CCrS (100) surface (Pmn21), 5.8-Å-thick slab by r2SCAN (remark: doubtful: it includes the strain energy of another functional's geometry) → surface energy σ 0.2 J m-2